DFT results

[r2SCAN] AlN (space group P63mc), wurtzite structure, in shear on (10-10) along [-12-10], other stresses relaxed: separation of the aluminum–nitrogen neighbours most extended by the load when sheared to 17.5% strain = 1.921 Å, separation of the aluminum–nitrogen neighbours most extended by the load when sheared to 21% strain = 1.926 Å, separation of the aluminum–nitrogen neighbours most extended by the load when sheared to 22.8% strain = 1.928 Å, separation of the aluminum–nitrogen neighbours most extended by the load when sheared to 24.5% strain = 1.929 Å, separation of the aluminum–nitrogen neighbours most extended by the load when sheared to 26.2% strain = 1.930 Å, separation of the aluminum–nitrogen neighbours most extended by the load when sheared to 28% strain = 1.929 Å